| formula | symmetry | functional | V/N [Å³/atom] |
|---|---|---|---|
| B3AlP3As | Amm2 | LDA | 14 |